[SG4] MoPd6Zn (P4/mmm), neutral zinc vacancy (VZn), pure-element reservoirs, 32-atom supercell (remark: doubtful: it includes the strain energy of another functional's geometry): E_form = 2.67 eV
[r2SCAN+SOC] Cd2HgTe3 (C2), neutral Te vacancy (4-fold site), 24-atom cell, from the pure elements (remark: doubtful: it includes the strain energy of another functional's geometry): E_form = 1.82 eV
[r2SCAN+rVV10] ordered Rb0.8K0.2I (Immm), neutral rubidium vacancy (VRb) (site 2 of 2), pure-element reservoirs, 30-atom supercell (remark: doubtful: it includes the strain energy of another functional's geometry): E_form = 4.95 eV
[GGA-PBEsol] CaGa3Al (I4mm), neutral Ga-on-Al antisite, 25-atom cell, from the pure elements: E_form = -0.28 eV